DFT results

- (100) bismuth ferrite surface (Cc): r²SCAN+U surface energy 0.72 J/m²
- (100) Sr₄Sb₂Se surface (I4̄2d): r²SCAN+rVV10 surface energy 0.64 J/m²
- BeSi7B55As7 (P1), (10-1) surface: r²SCAN+rVV10 (remark: may be polar) surface energy 2.83 J/m²
- Ti7Ta5C9 (Cm), (132) surface: DFT-r2SCAN surface energy 2.19 J/m²
- (011) Sc₇Ti₄N₁₂ surface (P1): DFT-r2SCAN surface energy 1.53 J/m²
- Li2Zn3GeP4 (I-42m), (110) surface: DFT-r2SCAN surface energy 0.70 J/m²
- (011) niobium dioxide surface (P2₁/c): r²SCAN+rVV10 surface energy 1.37 J/m²
- MgHfS3 (R3c), (11-20) surface: DFT-r2SCAN surface energy 0.76 J/m²